Relaxed structures from a DFT study of a neutral Sb atom on Si's site in H-covered Si(001)-2×1, strained by +1.5% in its plane

They can include metastable forms, forms that only their symmetry keeps from distorting, and reference structures, such as a clean host or a free molecule. Many lattices were held, and may come from another functional. Learned potentials proposed many of the starting structures, and made any amorphous part.

A slab (48 H, 1 Sb and 223 Si atoms, net moment 1 μB), relaxed in r2SCAN+rVV10 with the first 64 atoms held:
272
Lattice="15.6054 0 0 0 15.6054 0 0 0 32.5" pbc="T T F"
H 1.144 1.951 6
H 2.758 1.951 6
H 5.045 1.951 6
H 6.659 1.951 6
H 8.946 1.951 6
H 10.56 1.951 6
H 12.848 1.951 6
H 14.462 1.951 6
H 1.144 5.852 6
H 2.758 5.852 6
H 5.045 5.852 6
H 6.659 5.852 6
H 8.946 5.852 6
H 10.56 5.852 6
H 12.848 5.852 6
H 14.462 5.852 6
H 1.144 9.753 6
H 2.758 9.753 6
H 5.045 9.753 6
H 6.659 9.753 6
H 8.946 9.753 6
H 10.56 9.753 6
H 12.848 9.753 6
H 14.462 9.753 6
H 1.144 13.655 6
H 2.758 13.655 6
H 5.045 13.655 6
H 6.659 13.655 6
H 8.946 13.655 6
H 10.56 13.655 6
H 12.848 13.655 6
H 14.462 13.655 6
Si 0 1.951 6.955
Si 3.901 1.951 6.955
Si 7.803 1.951 6.955
Si 11.704 1.951 6.955
Si 0 5.852 6.955
Si 3.901 5.852 6.955
Si 7.803 5.852 6.955
Si 11.704 5.852 6.955
Si 0 9.753 6.955
Si 3.901 9.753 6.955
Si 7.803 9.753 6.955
Si 11.704 9.753 6.955
Si 0 13.655 6.955
Si 3.901 13.655 6.955
Si 7.803 13.655 6.955
Si 11.704 13.655 6.955
Si 0 0 8.3
Si 3.901 0 8.3
Si 7.803 0 8.3
Si 11.704 0 8.3
Si 0 3.901 8.3
Si 3.901 3.901 8.3
Si 7.803 3.901 8.3
Si 11.704 3.901 8.3
Si 0 7.803 8.3
Si 3.901 7.803 8.3
Si 7.803 7.803 8.3
Si 11.704 7.803 8.3
Si 0 11.704 8.3
Si 3.901 11.704 8.3
Si 7.803 11.704 8.3
Si 11.704 11.704 8.3
Si 5.853 -0.001 9.645
Si 9.753 -0.001 9.638
Si 1.95 3.9 9.637
Si 5.852 3.9 9.645
Si 9.753 3.9 9.638
Si 13.655 3.9 9.644
Si 1.95 7.804 9.637
Si 5.852 7.804 9.645
Si 9.753 7.804 9.638
Si 13.655 7.803 9.645
Si 1.95 11.707 9.635
Si 5.853 11.705 9.645
Si 9.753 11.705 9.638
Si 13.656 11.706 9.643
Si 1.95 15.602 9.635
Si 13.656 15.602 9.643
Si 1.945 1.946 10.97
Si 5.851 1.95 10.989
Si 9.755 1.949 10.977
Si 13.66 1.946 10.984
Si 1.947 5.852 10.973
Si 5.85 5.852 10.988
Si 9.757 5.852 10.975
Si 13.657 5.852 10.988
Si 1.945 9.758 10.97
Si 5.851 9.754 10.989
Si 9.755 9.754 10.977
Si 13.66 9.757 10.984
Si 1.95 13.655 10.977
Si 5.852 13.654 10.99
Si 9.754 13.654 10.978
Si 13.655 13.654 10.99
Si 0.008 1.947 12.323
Si 3.886 1.94 12.314
Si 7.81 1.946 12.323
Si 11.703 1.941 12.316
Si 0.008 5.851 12.325
Si 3.891 5.852 12.32
Si 7.811 5.851 12.319
Si 11.7 5.852 12.321
Si 0.008 9.755 12.323
Si 3.886 9.763 12.314
Si 7.811 9.756 12.323
Si 11.704 9.762 12.315
Si 0.008 13.654 12.324
Si 3.894 13.655 12.324
Si 7.811 13.654 12.325
Si 11.697 13.654 12.324
Si 3.87 3.891 13.646
Si 11.712 3.891 13.649
Si 3.871 7.813 13.646
Si 11.712 7.812 13.648
Si 7.814 -0.001 13.667
Si 0.011 3.898 13.662
Si 7.814 3.902 13.659
Si 0.012 7.804 13.662
Si 7.815 7.8 13.658
Si 0.011 11.704 13.664
Si 3.888 11.705 13.664
Si 7.814 11.704 13.667
Si 11.697 11.705 13.665
Si 0.011 15.603 13.665
Si 3.888 15.604 13.665
Si 11.697 15.603 13.665
Si 5.834 3.867 14.947
Si 5.835 7.836 14.947
Si 1.946 3.896 15.029
Si 9.771 3.868 14.998
Si 13.66 3.896 14.982
Si 1.946 7.805 15.028
Si 9.771 7.834 14.998
Si 13.66 7.806 14.981
Si 1.95 11.705 15.027
Si 5.851 11.706 14.978
Si 9.756 11.707 15.025
Si 13.657 11.705 14.981
Si 1.95 15.602 15.027
Si 5.851 15.601 14.978
Si 9.756 15.601 15.025
Si 13.657 15.602 14.981
Si 5.677 5.851 16.197
Si 5.842 1.942 16.317
Si 13.661 1.946 16.312
Si 9.925 5.851 16.271
Si 13.678 5.851 16.306
Si 5.843 9.76 16.317
Si 13.661 9.756 16.311
Si 5.85 13.654 16.314
Si 13.658 13.654 16.313
Si 1.946 1.946 16.379
Si 9.765 1.942 16.383
Si 1.928 5.851 16.376
Si 1.946 9.756 16.378
Si 9.766 9.761 16.383
Si 1.95 13.653 16.38
Si 9.758 13.654 16.381
Si 3.93 1.942 17.686
Si 7.768 1.902 17.671
Si 11.75 1.943 17.685
Si 15.57 1.947 17.687
Si 3.888 5.851 17.701
Sb 7.763 5.851 17.682
Si 11.793 5.851 17.703
Si 15.569 5.851 17.693
Si 3.93 9.76 17.685
Si 7.769 9.8 17.671
Si 11.75 9.76 17.684
Si 15.57 9.755 17.686
Si 3.937 13.654 17.683
Si 7.768 13.654 17.681
Si 11.745 13.654 17.683
Si 15.57 13.654 17.685
Si 3.944 3.889 19.028
Si 11.766 3.889 19.026
Si 15.556 3.897 19.028
Si 3.945 7.813 19.027
Si 11.767 7.813 19.026
Si 15.556 7.806 19.027
Si 3.95 11.707 19.03
Si 7.755 11.724 19.037
Si 11.76 11.707 19.028
Si 15.557 11.705 19.027
Si 3.95 15.6 19.029
Si 7.754 15.583 19.037
Si 11.759 15.601 19.028
Si 15.557 15.602 19.028
Si 7.754 3.736 19.145
Si 7.755 7.966 19.145
Si 1.947 3.896 20.266
Si 9.788 3.884 20.292
Si 1.947 7.806 20.266
Si 9.789 7.818 20.292
Si 1.95 11.705 20.262
Si 9.761 11.708 20.262
Si 1.95 15.601 20.262
Si 9.761 15.599 20.263
Si 5.817 3.883 20.507
Si 13.661 3.896 20.475
Si 5.818 7.82 20.507
Si 13.661 7.806 20.475
Si 5.848 11.708 20.474
Si 13.658 11.704 20.47
Si 5.848 15.6 20.474
Si 13.658 15.602 20.471
Si 1.954 1.944 21.562
Si 9.77 1.93 21.58
Si 1.95 5.851 21.556
Si 9.75 5.851 21.564
Si 1.954 9.757 21.562
Si 9.771 9.772 21.58
Si 1.95 13.653 21.562
Si 9.758 13.653 21.564
Si 13.657 5.851 21.848
Si 5.843 1.93 21.878
Si 13.659 1.944 21.855
Si 5.853 5.851 21.866
Si 5.843 9.773 21.878
Si 13.659 9.757 21.856
Si 5.85 13.654 21.861
Si 13.655 13.653 21.852
Si 0.126 1.947 23.056
Si 3.769 1.941 23.072
Si 7.931 1.946 23.062
Si 11.594 1.942 23.075
Si 0.124 5.851 23.054
Si 3.772 5.851 23.057
Si 7.928 5.852 23.063
Si 11.583 5.852 23.053
Si 0.127 9.754 23.057
Si 3.77 9.762 23.072
Si 7.931 9.758 23.062
Si 11.594 9.761 23.076
Si 0.121 13.654 23.055
Si 3.773 13.654 23.062
Si 7.929 13.654 23.058
Si 11.584 13.654 23.06
Si 0.743 3.9 24.248
Si 0.744 7.802 24.248
Si 3.154 3.9 24.254
Si 8.553 3.898 24.251
Si 10.963 3.901 24.251
Si 3.154 7.803 24.254
Si 8.552 7.805 24.252
Si 10.963 7.802 24.251
Si 0.739 11.706 24.253
Si 3.148 11.71 24.264
Si 8.553 11.708 24.257
Si 10.963 11.71 24.264
Si 0.739 15.601 24.253
Si 3.148 15.598 24.263
Si 8.552 15.601 24.256
Si 10.963 15.598 24.264
H 0.226 3.903 25.649
H 0.226 7.8 25.649
H 3.668 3.908 25.656
H 8.037 3.902 25.652
H 11.475 3.913 25.653
H 3.669 7.795 25.655
H 8.036 7.802 25.653
H 11.475 7.79 25.653
H 0.217 11.705 25.652
H 3.662 11.713 25.665
H 8.032 11.708 25.656
H 11.475 11.721 25.667
H 0.216 15.603 25.651
H 3.663 15.596 25.665
H 8.032 15.601 25.656
H 11.475 15.588 25.666

A slab (48 H, 1 Sb and 223 Si atoms, net moment 1 μB), relaxed in r2SCAN+rVV10 with the first 64 atoms held:
272
Lattice="15.6054 0 0 0 15.6054 0 0 0 32.5" pbc="T T F"
H 1.144 1.951 6
H 2.758 1.951 6
H 5.045 1.951 6
H 6.659 1.951 6
H 8.946 1.951 6
H 10.56 1.951 6
H 12.848 1.951 6
H 14.462 1.951 6
H 1.144 5.852 6
H 2.758 5.852 6
H 5.045 5.852 6
H 6.659 5.852 6
H 8.946 5.852 6
H 10.56 5.852 6
H 12.848 5.852 6
H 14.462 5.852 6
H 1.144 9.753 6
H 2.758 9.753 6
H 5.045 9.753 6
H 6.659 9.753 6
H 8.946 9.753 6
H 10.56 9.753 6
H 12.848 9.753 6
H 14.462 9.753 6
H 1.144 13.655 6
H 2.758 13.655 6
H 5.045 13.655 6
H 6.659 13.655 6
H 8.946 13.655 6
H 10.56 13.655 6
H 12.848 13.655 6
H 14.462 13.655 6
Si 0 1.951 6.955
Si 3.901 1.951 6.955
Si 7.803 1.951 6.955
Si 11.704 1.951 6.955
Si 0 5.852 6.955
Si 3.901 5.852 6.955
Si 7.803 5.852 6.955
Si 11.704 5.852 6.955
Si 0 9.753 6.955
Si 3.901 9.753 6.955
Si 7.803 9.753 6.955
Si 11.704 9.753 6.955
Si 0 13.655 6.955
Si 3.901 13.655 6.955
Si 7.803 13.655 6.955
Si 11.704 13.655 6.955
Si 0 0 8.3
Si 3.901 0 8.3
Si 7.803 0 8.3
Si 11.704 0 8.3
Si 0 3.901 8.3
Si 3.901 3.901 8.3
Si 7.803 3.901 8.3
Si 11.704 3.901 8.3
Si 0 7.803 8.3
Si 3.901 7.803 8.3
Si 7.803 7.803 8.3
Si 11.704 7.803 8.3
Si 0 11.704 8.3
Si 3.901 11.704 8.3
Si 7.803 11.704 8.3
Si 11.704 11.704 8.3
Si 1.95 0 9.639
Si 5.851 0 9.644
Si 9.754 -0.001 9.638
Si 13.655 -0.001 9.645
Si 1.95 3.899 9.639
Si 5.847 3.884 9.636
Si 9.759 3.884 9.629
Si 13.655 3.898 9.646
Si 1.95 7.803 9.641
Si 5.854 7.802 9.642
Si 9.752 7.802 9.635
Si 13.655 7.802 9.648
Si 1.95 11.707 9.639
Si 5.847 11.72 9.636
Si 9.759 11.721 9.629
Si 13.655 11.706 9.647
Si 1.948 1.949 10.979
Si 5.848 1.944 10.995
Si 9.757 1.944 10.984
Si 13.656 1.949 10.992
Si 5.819 5.838 10.967
Si 9.786 5.837 10.954
Si 13.66 5.849 10.99
Si 1.944 5.85 10.977
Si 1.944 9.756 10.977
Si 5.819 9.767 10.967
Si 9.786 9.767 10.954
Si 13.66 9.754 10.991
Si 1.948 13.657 10.98
Si 5.848 13.66 10.995
Si 9.757 13.66 10.984
Si 13.656 13.656 10.991
Si 7.81 5.69 12.218
Si 7.809 9.913 12.218
Si 0.006 1.948 12.326
Si 3.889 1.946 12.325
Si 7.81 1.929 12.323
Si 11.701 1.946 12.327
Si 0.007 5.848 12.329
Si 3.881 5.841 12.33
Si 11.707 5.842 12.33
Si 0.007 9.755 12.329
Si 3.882 9.763 12.33
Si 11.707 9.762 12.331
Si 0.007 13.655 12.326
Si 3.889 13.658 12.326
Si 7.81 13.675 12.324
Si 11.7 13.658 12.327
Si 0.01 -0.001 13.668
Si 3.887 -0.001 13.671
Si 7.814 -0.001 13.679
Si 11.696 -0.001 13.672
Si 0.01 3.897 13.668
Si 3.881 3.892 13.67
Si 7.813 3.853 13.689
Si 11.701 3.893 13.671
Si 0.011 7.801 13.665
Si 3.837 7.802 13.655
Sb 7.817 7.801 13.687
Si 11.745 7.802 13.658
Si 0.01 11.705 13.668
Si 3.881 11.711 13.671
Si 7.813 11.749 13.688
Si 11.701 11.711 13.671
Si 5.847 -0.001 14.986
Si 1.944 3.896 15.034
Si 5.841 3.891 14.984
Si 9.764 3.892 15.033
Si 13.66 3.896 14.988
Si 1.928 7.801 15.041
Si 13.678 7.801 14.995
Si 1.944 11.706 15.034
Si 5.841 11.71 14.984
Si 9.764 11.71 15.033
Si 13.66 11.705 14.987
Si 1.948 15.603 15.031
Si 9.759 15.603 15.033
Si 13.657 15.604 14.986
Si 5.674 7.801 15.104
Si 9.935 7.8 15.156
Si 5.849 1.945 16.322
Si 13.658 1.946 16.318
Si 13.66 5.845 16.319
Si 13.66 9.756 16.319
Si 5.849 13.657 16.321
Si 13.657 13.655 16.318
Si 1.948 1.945 16.385
Si 9.758 1.944 16.39
Si 1.945 5.844 16.385
Si 5.835 5.816 16.351
Si 9.774 5.815 16.423
Si 1.945 9.757 16.386
Si 5.834 9.785 16.352
Si 9.774 9.786 16.423
Si 1.947 13.656 16.385
Si 9.757 13.657 16.39
Si 3.933 1.946 17.692
Si 7.767 1.947 17.689
Si 11.747 1.945 17.694
Si 15.569 1.947 17.693
Si 3.918 5.838 17.712
Si 7.767 5.85 17.7
Si 11.762 5.838 17.713
Si 15.569 5.846 17.696
Si 7.767 9.75 17.7
Si 3.919 9.762 17.711
Si 11.762 9.762 17.713
Si 15.569 9.754 17.696
Si 3.932 13.655 17.692
Si 7.766 13.652 17.689
Si 11.746 13.654 17.693
Si 15.569 13.653 17.693
Si 3.943 3.887 19.044
Si 7.754 3.894 19.033
Si 11.764 3.886 19.045
Si 15.556 3.895 19.035
Si 3.948 7.8 19.036
Si 7.754 7.8 19.038
Si 11.759 7.8 19.038
Si 15.556 7.8 19.032
Si 3.943 11.713 19.044
Si 7.754 11.705 19.034
Si 11.764 11.713 19.045
Si 15.556 11.705 19.036
Si 3.949 15.603 19.034
Si 7.753 15.602 19.031
Si 11.756 15.602 19.035
Si 15.556 15.603 19.034
Si 1.945 3.892 20.278
Si 9.756 3.895 20.268
Si 1.948 7.799 20.272
Si 9.758 7.798 20.269
Si 1.945 11.706 20.278
Si 9.756 11.701 20.268
Si 1.949 15.601 20.271
Si 9.754 15.601 20.266
Si 5.852 3.894 20.478
Si 13.662 3.892 20.488
Si 5.85 7.798 20.478
Si 13.659 7.799 20.482
Si 5.851 11.701 20.478
Si 13.662 11.706 20.488
Si 5.851 15.601 20.475
Si 13.657 15.602 20.481
Si 1.947 1.942 21.574
Si 9.753 1.944 21.567
Si 1.949 5.847 21.569
Si 9.755 5.846 21.565
Si 1.95 9.751 21.569
Si 9.755 9.75 21.565
Si 1.948 13.655 21.575
Si 9.754 13.652 21.566
Si 5.853 1.944 21.859
Si 13.658 1.942 21.869
Si 5.852 5.846 21.857
Si 13.658 5.846 21.864
Si 5.852 9.75 21.858
Si 13.657 9.75 21.864
Si 5.853 13.652 21.859
Si 13.659 13.655 21.869
Si 0.124 1.943 23.075
Si 3.779 1.944 23.065
Si 7.926 1.945 23.063
Si 11.58 1.945 23.064
Si 0.125 5.848 23.069
Si 3.778 5.847 23.062
Si 7.927 5.848 23.059
Si 11.581 5.847 23.064
Si 0.125 9.75 23.068
Si 3.779 9.749 23.063
Si 7.927 9.75 23.059
Si 11.581 9.749 23.064
Si 0.125 13.655 23.075
Si 3.78 13.651 23.066
Si 7.927 13.651 23.062
Si 11.58 13.651 23.064
Si 0.748 3.898 24.263
Si 3.159 3.897 24.259
Si 8.547 3.897 24.256
Si 10.958 3.896 24.258
Si 0.748 7.799 24.262
Si 3.159 7.798 24.258
Si 8.547 7.798 24.255
Si 10.958 7.798 24.257
Si 0.748 11.7 24.263
Si 3.159 11.7 24.259
Si 8.547 11.7 24.256
Si 10.958 11.7 24.258
Si 0.75 15.602 24.273
Si 3.161 15.601 24.265
Si 8.547 15.601 24.259
Si 10.957 15.601 24.26
H 0.236 3.9 25.666
H 3.677 3.899 25.659
H 8.03 3.9 25.657
H 11.472 3.898 25.66
H 0.235 7.799 25.664
H 3.677 7.798 25.659
H 8.03 7.798 25.655
H 11.472 7.798 25.659
H 0.236 11.697 25.666
H 3.676 11.698 25.66
H 8.03 11.698 25.657
H 11.472 11.7 25.659
H 0.239 15.602 25.675
H 3.682 15.601 25.664
H 8.03 15.6 25.66
H 11.473 15.601 25.661

A slab (47 H, 1 Sb and 223 Si atoms), relaxed in r2SCAN+rVV10 with the first 64 atoms held:
271
Lattice="15.6054 0 0 0 15.6054 0 0 0 32.5" pbc="T T F"
H 1.144 1.951 6
H 2.758 1.951 6
H 5.045 1.951 6
H 6.659 1.951 6
H 8.946 1.951 6
H 10.56 1.951 6
H 12.848 1.951 6
H 14.462 1.951 6
H 1.144 5.852 6
H 2.758 5.852 6
H 5.045 5.852 6
H 6.659 5.852 6
H 8.946 5.852 6
H 10.56 5.852 6
H 12.848 5.852 6
H 14.462 5.852 6
H 1.144 9.753 6
H 2.758 9.753 6
H 5.045 9.753 6
H 6.659 9.753 6
H 8.946 9.753 6
H 10.56 9.753 6
H 12.848 9.753 6
H 14.462 9.753 6
H 1.144 13.655 6
H 2.758 13.655 6
H 5.045 13.655 6
H 6.659 13.655 6
H 8.946 13.655 6
H 10.56 13.655 6
H 12.848 13.655 6
H 14.462 13.655 6
Si 0 1.951 6.955
Si 3.901 1.951 6.955
Si 7.803 1.951 6.955
Si 11.704 1.951 6.955
Si 0 5.852 6.955
Si 3.901 5.852 6.955
Si 7.803 5.852 6.955
Si 11.704 5.852 6.955
Si 0 9.753 6.955
Si 3.901 9.753 6.955
Si 7.803 9.753 6.955
Si 11.704 9.753 6.955
Si 0 13.655 6.955
Si 3.901 13.655 6.955
Si 7.803 13.655 6.955
Si 11.704 13.655 6.955
Si 0 0 8.3
Si 3.901 0 8.3
Si 7.803 0 8.3
Si 11.704 0 8.3
Si 0 3.901 8.3
Si 3.901 3.901 8.3
Si 7.803 3.901 8.3
Si 11.704 3.901 8.3
Si 0 7.803 8.3
Si 3.901 7.803 8.3
Si 7.803 7.803 8.3
Si 11.704 7.803 8.3
Si 0 11.704 8.3
Si 3.901 11.704 8.3
Si 7.803 11.704 8.3
Si 11.704 11.704 8.3
Si 1.951 0.001 9.638
Si 5.852 0 9.645
Si 9.753 -0.001 9.638
Si 13.655 0 9.645
Si 1.951 3.902 9.638
Si 5.852 3.901 9.644
Si 9.753 3.9 9.638
Si 13.655 3.901 9.645
Si 1.951 7.803 9.638
Si 5.852 7.802 9.644
Si 9.753 7.802 9.637
Si 13.655 7.803 9.644
Si 1.951 11.704 9.638
Si 5.852 11.703 9.644
Si 9.753 11.703 9.638
Si 13.655 11.704 9.644
Si 9.754 1.95 10.977
Si 1.951 1.951 10.977
Si 5.852 1.951 10.99
Si 13.655 1.95 10.99
Si 1.951 5.852 10.977
Si 5.852 5.852 10.99
Si 9.753 5.851 10.976
Si 13.654 5.852 10.989
Si 1.951 9.753 10.977
Si 5.852 9.753 10.989
Si 9.753 9.752 10.977
Si 13.655 9.753 10.989
Si 1.951 13.655 10.977
Si 5.852 13.654 10.989
Si 9.753 13.654 10.977
Si 13.654 13.655 10.99
Si 7.81 1.95 12.324
Si 11.697 1.95 12.325
Si 0.007 1.95 12.325
Si 3.894 1.951 12.325
Si 0.007 5.852 12.324
Si 3.894 5.852 12.324
Si 7.81 5.851 12.324
Si 11.696 5.851 12.324
Si 0.007 9.752 12.323
Si 3.894 9.753 12.324
Si 7.81 9.752 12.324
Si 11.697 9.752 12.324
Si 0.007 13.654 12.324
Si 3.894 13.654 12.324
Si 7.81 13.653 12.324
Si 11.696 13.654 12.325
Si 0.011 -0.001 13.665
Si 3.892 0 13.665
Si 7.814 -0.001 13.665
Si 11.694 -0.001 13.666
Si 0.01 3.902 13.665
Si 3.891 3.901 13.665
Si 7.813 3.9 13.665
Si 11.694 3.901 13.665
Si 0.01 7.802 13.665
Si 3.891 7.802 13.665
Si 7.813 7.801 13.666
Si 11.694 7.802 13.665
Si 0.01 11.703 13.664
Si 3.891 11.703 13.665
Si 7.813 11.702 13.665
Si 11.693 11.703 13.665
Si 1.952 -0.001 15.028
Si 5.853 -0.001 14.984
Si 9.753 -0.001 15.029
Si 13.655 0 14.984
Si 1.951 3.902 15.029
Si 5.852 3.901 14.983
Si 9.753 3.901 15.029
Si 13.655 3.902 14.983
Si 1.951 7.802 15.029
Si 5.852 7.802 14.984
Si 9.753 7.801 15.029
Si 13.655 7.803 14.983
Si 1.95 11.703 15.028
Si 5.852 11.703 14.983
Si 9.753 11.702 15.029
Si 13.655 11.703 14.983
Si 5.853 1.95 16.314
Si 13.655 1.951 16.314
Si 5.852 5.851 16.315
Si 13.655 5.853 16.315
Si 5.851 9.752 16.315
Si 13.654 9.753 16.314
Si 5.852 13.653 16.314
Si 13.655 13.654 16.313
Si 1.951 1.95 16.378
Si 9.754 1.95 16.379
Si 1.95 5.852 16.38
Si 9.753 5.851 16.38
Si 1.95 9.752 16.38
Si 9.753 9.752 16.38
Si 1.951 13.654 16.378
Si 9.753 13.653 16.379
Si 3.937 1.95 17.686
Si 7.767 1.951 17.688
Si 11.74 1.951 17.687
Si 15.57 1.951 17.687
Si 3.937 5.852 17.688
Si 7.766 5.851 17.689
Si 11.74 5.852 17.689
Si 15.569 5.853 17.689
Si 3.936 9.752 17.688
Si 7.765 9.752 17.689
Si 11.739 9.753 17.689
Si 15.568 9.753 17.688
Si 3.936 13.654 17.686
Si 7.767 13.652 17.688
Si 11.74 13.654 17.687
Si 15.57 13.655 17.686
Si 3.948 -0.001 19.026
Si 7.752 -0.001 19.027
Si 11.755 0 19.025
Si 15.555 0 19.028
Si 3.951 3.901 19.028
Si 7.755 3.901 19.032
Si 11.754 3.901 19.029
Si 15.556 3.901 19.028
Si 3.95 7.802 19.031
Si 7.75 7.802 19.031
Si 11.753 7.803 19.03
Si 15.554 7.803 19.031
Si 3.949 11.704 19.029
Si 7.754 11.702 19.032
Si 11.753 11.704 19.029
Si 15.555 11.704 19.028
Si 1.95 3.9 20.264
Si 9.756 3.903 20.269
Si 1.949 7.801 20.266
Si 9.751 7.801 20.264
Si 1.95 11.702 20.264
Si 9.754 11.699 20.268
Si 1.95 15.604 20.264
Si 9.755 15.604 20.257
Si 5.852 3.897 20.473
Si 13.655 3.897 20.471
Si 5.851 7.8 20.478
Si 13.652 7.8 20.476
Si 5.851 11.703 20.473
Si 13.655 11.703 20.471
Si 5.848 15.603 20.468
Si 13.654 15.602 20.471
Si 1.949 1.949 21.564
Si 9.754 1.946 21.56
Si 1.948 5.85 21.565
Si 9.753 5.858 21.569
Si 9.753 9.744 21.569
Si 1.948 9.752 21.565
Si 1.949 13.653 21.564
Si 9.754 13.655 21.56
Si 5.849 1.944 21.854
Si 13.654 1.947 21.854
Si 5.846 5.847 21.858
Si 13.653 5.846 21.856
Si 5.846 9.753 21.859
Si 13.653 9.754 21.855
Si 5.849 13.655 21.853
Si 13.654 13.653 21.854
Si 7.925 5.823 23.046
Si 7.926 9.78 23.047
Si 0.121 1.947 23.059
Si 3.776 1.947 23.06
Si 7.924 1.936 23.052
Si 11.58 1.946 23.057
Si 0.12 5.848 23.061
Si 3.774 5.849 23.063
Si 11.578 5.845 23.062
Si 0.12 9.752 23.061
Si 3.774 9.752 23.064
Si 11.578 9.757 23.062
Si 0.122 13.652 23.059
Si 3.777 13.653 23.06
Si 7.925 13.667 23.051
Si 11.58 13.655 23.058
Si 8.539 3.879 24.245
Si 8.538 11.724 24.245
Si 8.547 -0.001 24.255
Si 0.743 3.897 24.257
Si 3.154 3.897 24.258
Si 10.951 3.893 24.254
Si 0.741 7.8 24.257
Si 3.153 7.8 24.259
Si 11.03 7.801 24.276
Si 0.742 11.702 24.257
Si 3.154 11.703 24.259
Si 10.95 11.709 24.255
Si 0.743 15.602 24.256
Si 3.154 15.602 24.257
Si 10.958 15.604 24.255
Sb 8.397 7.801 24.706
H 8.018 3.892 25.644
H 11.654 7.801 25.633
H 8.017 11.711 25.645
H 8.027 -0.001 25.654
H 11.474 -0.001 25.656
H 0.227 3.897 25.658
H 3.669 3.898 25.659
H 11.465 3.893 25.656
H 0.225 7.801 25.658
H 3.668 7.8 25.66
H 0.226 11.704 25.658
H 3.669 11.705 25.66
H 11.465 11.708 25.657
H 0.226 15.602 25.657
H 3.669 15.603 25.658
